* ordered W$_{0.75}$Mo$_{0.25}$ (No. 139): DFT-r2SCAN highest phonon energy 32 meV